Simulation summary

Compound  Case  Functional  Remark  ETS(covered) − ETS(clean), both relative to the gas phase [eV]
reaction Pt(CH3)3(Cp)* → Pt(CH3)3* + (Cp)* on Si-terminated PtSi(011) (axes b < a < c) precovered with 5.7 Cl per nm²  slab cell with a surface area of 1.58 nm²  r²SCAN+rVV10//rev-vdW-DF2  the same calculation in rev-vdW-DF2 missed its lab check on clean surfaces' barriers; the surface itself rearranges; the layer rearranges into a higher form than its reference, and a lower one may exist; the clean surface's value is doubtful; DFT didn't follow the whole path; it binds differently on the clean surface  0.96
reaction Ru(C6H6)(chd)* → Ru(cyclo[CH2CHCHCHCHCH])(C6H6)* + H* on Al-terminated RuAl(100) precovered with 16.1 H per nm²  1.61 nm² cell, chd: 1,3-cyclohexadiene  RPBE//rev-vdW-DF2  DFT didn't follow the whole path; it binds differently on the clean surface  0.75
the reaction CH3CH(CH3)OH* → CH3C(CH3)OH* + H* on Mo(110) precovered with 1.8 CH2CHCHCH2 per nm²  1.12 nm² cell  RPBE//rev-vdW-DF2  the layer has a lower arrangement that the search missed  0.36
step N2O* → N2* + O* on p-cymene-precovered Ru(0001) (0.6 p-cymene/nm²)  1.59 nm² cell, cymene: p-cymene  RPBE//rev-vdW-DF2  the clean surface's value is doubtful; the clean surface's cell may differ in width  -0.02
HCOOH* → HCO* + OH* on the Ir(111) surface with 1.9 (EtCp) nm⁻² preadsorbed  slab cell with a surface area of 1.61 nm²  optB88-vdW//rev-vdW-DF2  the same calculation in rev-vdW-DF2 missed its lab check on clean surfaces' barriers; it binds differently on the clean surface; the clean surface's cell may differ in width  0.01
dissociation of adsorbed Si3H8 into adsorbed SiH3SiH2 and SiH3 on the Ni/Si-terminated NiSi(111) surface bearing 6.9 Cl atoms per nm²  slab cell with a surface area of 1.16 nm²  rev-vdW-DF2  this method missed its lab check on clean surfaces' barriers; it binds differently on the clean surface  1.44
Al(C2H5)3* → Al(C2H5)2* + C2H5* on the (111) face of Al3Sc, Al/Sc-terminated, with 2.5 acac nm⁻² preadsorbed  2.03 nm² cell, acac: acetylacetonate  RPBE//rev-vdW-DF2  the layer rearranges into a higher form than its reference, and a lower one may exist; the clean surface's cell may differ in width  1.96
the reaction SiH3N(CH3)2* → SiH2N(CH3)2* + H* on Si-terminated TaSi2(10-12) precovered with 7.9 Cl per nm²  1.53 nm² cell  RPBE//rev-vdW-DF2  the layer has a lower arrangement that the search missed; the surface itself rearranges; the layer rearranges into a higher form than its reference, and a lower one may exist; may include a further rebuilding of the surface  1.69